RPBE ΔSCF on r2SCAN+rVV10 geometries gives a W atom (in F4W; bonded to 4 F, and to Al of the surface) of the adsorbed product of the step WF5* → WF4* + F* (earlier: WF6 dissociates at its bond to F) on bare Al(111) (coverage 0.91 per nm²) (remark: its lab check passed, but had no case like this; not fully relaxed in its magnetic state; may be in another magnetic state; its calibration, in a metal, may not carry over; the product may have lower forms; less sure for a transition metal in a compound) a W 4f7/2 binding energy (referenced to the Fermi level, calibrated to one measured line) of 32.03 eV.
HSE06 ΔSCF on r2SCAN+rVV10 geometries gives a W atom (in C10H24N3W; bonded to 3 N, and to 3 O of the surface) of the adsorbed product of the step O-H* + W(NtBu)2(NMe2)2 → O-W(NtBu)2(NMe2)* + HNMe2 on hydroxylated α-Al2O3 (0001) facet with bridge-bonded OH at a surface concentration of 15.3/nm² (0.73 nm⁻² coverage) (remark: its lab check passed, but had no case like this; its calibration, in a metal, may not carry over; the product may have lower forms; less sure for a transition metal in a compound) a W 4f7/2 BE (vs. E_vac of the adsorbate-free surface, one-point calibration to experiment) of 37.34 eV.
r2SCAN ΔSCF on r2SCAN+rVV10 geometries predicts that a surface W atom (bonded to 10 W, and to Ti and I of the adsorbate; level with the adsorbate-free surface's top heavy atom; one of 4 alike) beside reacted TiI4 (split into I3Ti (on W) and I (on W)) on W(110) (clean surface) (0.88 nm⁻² coverage) (remark: its lab check passed, but had no case like this; other products may be lower) has a W 4f7/2 binding energy (referenced to the Fermi level, calibrated to one measured line) of 31.11 eV, a ΔBE(W 4f7/2) vs. the substrate peak of -0.29 eV, an initial-state part of BE(W 4f7/2) − BE(substrate W 4f7/2) of -0.20 eV and a final-state (screening) contribution to the W 4f7/2 binding energy shift from the substrate line of -0.09 eV.
r2SCAN ΔSCF on r2SCAN+rVV10 geometries predicts that a W atom (bonded to 6 Cl, and to O of the surface) of intact adsorbed WCl6 on hydroxylated monoclinic HfO2(-111) surface (2.3 terminal OH/nm², 2.3 bridging OH/nm²) (0.76 nm⁻² coverage) (remark: its lab check passed, but had no case like this; its calibration, in a metal, may not carry over; at best metastable, as a reacted form is lower; a bond of the surface opens; less sure, as electrons probably drifted into a level that the hole pulls down; less sure for a transition metal in a compound) has a W 4f7/2 BE (vs. E_vac of the adsorbate-free surface, one-point calibration to experiment) of 41.06 eV.
PBEsol ΔSCF on r2SCAN geometries predicts that a W atom (bonded to 1 H at 1.89 Å, 1 O at 2.33 Å and 6 W at 2.67 to 3.22 Å; bonded to the added H; in the electrode's outer plane) at H on O's site (1.3 Å outside the electrode's outer plane) in a stack of amorphous HfO2 capacitor with W(110) electrodes and 6.2 excess O atoms per nm² (remark: atoms' shifts narrowly missed their lab check; one small model of the interface; the stack has a lower, rebuilt form) has a W 4f7/2 BE (vs. E_F, calibrated to one measured line) of 31.15 eV, a W 4f core-level shift (CLS) referenced to the mean binding energy within the electrode in the absence of the defect of 0.02 eV, an initial-state contribution to the W 4f core-level shift relative to the mean line position inside the electrode without the defect of 0.16 eV and a final-state shift ΔE_final(W 4f) from the defect-free electrode-interior average of -0.14 eV.
RPBE ΔSCF on r2SCAN+rVV10 geometries predicts that a W atom (in Cl2OW; bonded to O and 2 Cl, and to 3 Si and 3 Co of the surface) of reacted WOCl4 (split into Cl2OW (on Co and Si), Cl (on Si) and Cl (on Co and Si)) on CoSi2(111) without adsorbates, its outer trilayer consisting of one Co plane between two Si planes (0.91 nm⁻² coverage) (remark: its lab check passed, but had no case like this; its calibration, in a metal, may not carry over; other products may be lower; less sure for a transition metal in a compound) has a W 4f7/2 binding energy (referenced to the Fermi level, calibrated to one measured line) of 31.88 eV.
PBEsol ΔSCF on r2SCAN geometries predicts that a W atom (bonded to 1 N at 1.90 Å and 9 W at 2.66 to 3.40 Å; bonded to the added N; in the electrode's outer plane that the polarization points away from) at N on O's site (1.8 Å into the orthorhombic Hf0.5Zr0.5O2 from the electrode's outer plane that the polarization points away from) in a stack of o-phase Hf0.5Zr0.5O2 with W(001) top and bottom electrodes (remark: atoms' shifts narrowly missed their lab check; one small model of the interface) has a W 4f7/2 BE (vs. E_F, calibrated to one measured line) of 30.99 eV, a W 4f core-level shift (CLS) referenced to the mean binding energy within the electrode in the absence of the defect of -0.04 eV, an initial-state contribution to the W 4f core-level shift relative to the mean line position inside the electrode without the defect of 0.07 eV and a final-state shift ΔE_final(W 4f) from the defect-free electrode-interior average of -0.11 eV.
LAK ΔSCF on r2SCAN geometries predicts that a W atom (bonded to 1 O at 2.24 Å and 10 W at 2.65 to 3.28 Å; bonded to the added W; in the electrode's outer plane) at W on Al's site (2.4 Å into the amorphous Al2O3 from the electrode's outer plane) in a stack of amorphous Al2O3 between W(110) electrodes with 6.2 more O per nm² (remark: atoms' shifts narrowly missed their lab check; one small model of the interface; the stack has a lower, rebuilt form; includes a wider rearrangement of the stack) has a W 4f7/2 BE (vs. E_F, calibrated to one measured line) of 31.23 eV and a W 4f core-level shift (CLS) referenced to the mean binding energy within the electrode in the absence of the defect of 0.03 eV.
RPBE ΔSCF on r2SCAN+rVV10 geometries gives a W atom (in ClW; bonded to Cl, and to 4 Ta of the surface) of reacted WCl5 (split into ClW (on Ta) and 4 × Cl (on Ta)) on Ta(110) (clean surface) (0.81 nm⁻² coverage) (remark: its lab check passed, but had no case like this; its calibration, in a metal, may not carry over; other products may be lower; less sure for a transition metal in a compound) a W 4f7/2 binding energy (referenced to the Fermi level, calibrated to one measured line) of 30.53 eV.
PBEsol ΔSCF on r2SCAN+rVV10 geometries predicts that a W atom (in F4HO2W; bonded to 4 F and O, and to O of the surface) of the adsorbed product of the step O-WF5* + H2O2 → O-WF4(OOH)* + HF (earlier: WF6 binds at O-H and loses F as HF) on (101) face of alpha-cristobalite SiO2 carrying 4.9 hydroxyls per square nanometre as single silanols (0.61 nm⁻² coverage) (remark: its lab check passed, but had no case like this; its calibration, in a metal, may not carry over; the product may have lower forms; less sure, as electrons probably drifted into a level that the hole pulls down; functionals disagree widely; less sure for a transition metal in a compound) has a W 4f7/2 BE (vs. E_vac of the adsorbate-free surface, one-point calibration to experiment) of 42.25 eV.
HSE06 ΔSCF on r2SCAN+rVV10 geometries predicts that a W atom (in F5W; bonded to 5 F, and to O of the surface) of the adsorbed product of the step O-H* + WF6 → O-WF5* + HF on Si0.5Ge0.5(100) slab with one Si-bound OH and one Ge-bound H per dimer, alternating between the two sides of the row (0.82 nm⁻² coverage) (remark: its lab check passed, but had no case like this; one random arrangement of the alloy; its calibration, in a metal, may not carry over; the product may have lower forms; less sure, as electrons probably drifted into a level that the hole pulls down; functionals disagree widely; less sure for a transition metal in a compound) has a W 4f7/2 BE (vs. E_vac of the adsorbate-free surface, one-point calibration to experiment) of 40.88 eV.